Calculated properties

HSE06 hybrid DFT run on Ti5CuSb2 (space group C2/c), neutral Sb-on-Cu antisite, 32-atom cell, from the pure elements (remark: doubtful: it includes the strain energy of another functional's geometry) finished: formation energy = -2.12 eV
r2SCAN meta-GGA run on ytterbium gold silicide (YbAu2Si2) (space group I4/mmm, no. 139), (100) facet, slab thickness = 10.6 Å finished: work function = 4.40 eV